DFT results

the BaTlSb (10-10) surface (P6₃mc, no. 186) (4.2-Å-thick slab) was studied in PBEsol, where its specific surface energy equals 0.7 J/m².
Within r²SCAN, Ti₃Ru₃Ni₂Al₂ (Amm2, no. 38) is found to have a cell volume per atom of 13 Å³ per atom.
Within r²SCAN, ZrMoWO8 (Cc) (remark: doubtful: two programs disagree under PBEsol) is found to have an extinction coefficient κ (λ = 193 nm) of 1.306.
Within PBEsol, Li₃PS₃O (Cm, no. 8) is found to have a conduction-band effective mass of 0.75 mₑ.
Within r²SCAN, TiPt₆Ga (P4/mmm, no. 123) is found to have a lattice constant a of 3.916 Å and a lattice constant c of 7.821 Å.
Within optPBE-vdW, a neutral Cr vacancy in CrCu7 (Fm-3m) (32-atom cell) is found to have a N(E) within ~0.4 eV of EF of 0.394 states/eV per atom, a spin polarisation in the vicinity of the Fermi level of 0.69 %, a total spin moment per cell of 12.34 Bohr magnetons and a highest spin moment of any atom of 3.412 Bohr magnetons.
CsMnCl3 (Pm-3m) was studied in HSE06, where its calculated largest spacing between adjacent energy levels near the Fermi level equals 5.316 eV, its calculated energy separation between the highest filled and lowest empty states equals 5.316 eV and its highest spin moment of any atom equals 4.600 Bohr magnetons.
Within r²SCAN, Sr₃Cd₄La (P4/mmm, no. 123) is found to have a lattice constant a of 4.006 Å, a lattice constant c of 16.06 Å, a mass per unit volume of 5.486 g/cm3, an avg. NN distance rNN of 3.448 Å and an average distance between Cd and its 8 nearest neighbours of 3.473 Å.
the LaRuSn₃ (100) surface (I4mm, no. 107) (7.1-Å-thick slab) was studied in LDA, where its electron work function equals 4.3 eV.
the VCrRuGa (110) surface (F-43m, no. 216) (8.4-Å-thick slab) was studied in r²SCAN (remark: doubtful), where its electron work function equals 4.7 eV.
Within optB88-vdW, substitutional Zn on the Cu site (site 2 of 5) in SrZrCu₁₀ (Pmmm, no. 47) (sublattice concentration 1/20) is found to have a N(E) within ~0.4 eV of EF of 0.547 states/eV per atom.
Bi₂Sb₂S₃Te₃ (Pm, no. 6) was studied in r2SCAN+D3(BJ), where its formation energy equals -0.3 eV per atom.
Within PBEsol, a film, in (101) orientation, of Sr₃Co₂O₄Cl₂ (~8 Å thick, outermost Co replaced by Mn) is found to have a magnetic moment of 0.6 Bohr magnetons per atom.
Within HSE06, a neutral missing Au atom (site 2 of 3) in Au₈In (C2/m, no. 12) (in the indium-rich limit, using a cell of 27 atoms) (remark: doubtful: it includes the strain energy of another functional's geometry) is found to have an E_form of 0.2 eV.
Within r2SCAN+SOC, the W₅Mo₇ (100) surface (C2/m, no. 12) (20.0-Å-thick slab) (remark: doubtful: it includes the strain energy of another functional's geometry) is found to have a specific surface energy of 3.3 J/m².
Within rev-vdW-DF2, a neutral missing Al atom in LaIrAl (Pnma, no. 62) (24-atom supercell, referenced to the pure elements) (remark: doubtful: it includes the strain energy of another functional's geometry) is found to have an E_form of 2.2 eV.
Within MACE-MPA-0 (machine-learned potential), substitutional Cd on the Y site (site 1 of 2) in cubic Y₂O₃ (Ia-3, no. 206) (sublattice concentration 1/16) is found to have an energy of substitution of 6.8 eV.
A neutral Si-on-Ga antisite in Ca2Ir2GaSi (P4mm) (24-atom cell) was studied in optB88-vdW, where its N(E) within ~0.4 eV of EF equals 0.422 states/eV per atom.
Within HSE06, ordered LaAs₀.₈Sb₀.₂ (Immm, no. 71) is found to have a N(E) within ~0.4 eV of EF of 0.072 states/eV per atom.
Cd substituting for Al in CoAl2 (P4/mmm) (1 in 16) was studied in SevenNet-0 (machine-learned potential), where its energy of substitution equals 1.2 eV.
LaLuGa₂O₆ (R32, no. 155) was studied in r2SCAN+D3(BJ)-ATM, where its one-third of the trace of the high-frequency dielectric tensor equals 4.441, its directionally averaged long-wavelength refractive index equals 2.107 and its optical birefringence (extraordinary minus ordinary) equals -0.061.
Substitutional Ca on the Ba site (site 2 of 3) in Ba₅Hf₄S₁₃ (I4/mmm, no. 139) (sublattice concentration 1/10) was studied in r2SCAN+rVV10, where its energy of substitution equals 1.7 eV.
Hf₂AgZn₂ (P4/mbm, no. 127) was studied in optB88-vdW, where its calculated VBM–CBM gap equals 0.0 eV.
Within HSE06, Hf₃Pd₅ (P4/mmm, no. 123) is found to have a calculated VBM–CBM gap of 0.0 eV.